Crystal	Symmetry	Theory	Remark	Result	experiment
orthorhombic Ca2SnO4 (calcium tin oxide)	Pbam, #55	GW (G0W0 from r2SCAN)	-	theoretical minimum direct band gap 5.20 eV; QP weight at the VBM 0.78; CBM quasiparticle weight Z 0.84; theoretical SOC-corrected band gap 5.17 eV; theoretical spin-orbit-corrected direct band-gap energy 5.20 eV	band gap = 5.05 eV
RbCuZrSe2S	Cmcm	hybrid DFT (HSE06)	-	theoretical minimum direct band gap 1.19 eV; theoretical SOC-corrected band gap 1.18 eV	-
monoclinic Cs2Sc2HfSe6 (cesium scandium hafnium selenide)	C2/m, #12	hybrid DFT (HSE06)	-	theoretical minimum direct band gap 2.79 eV; theoretical SOC-corrected band gap 1.83 eV; theoretical spin-orbit-corrected direct band-gap energy 2.63 eV	-
trigonal KDyVCl6 (potassium dysprosium vanadium chloride)	P-31c, #163	r2SCAN+U+rVV10	4f levels left out	theoretical minimum direct band gap 3.36 eV	-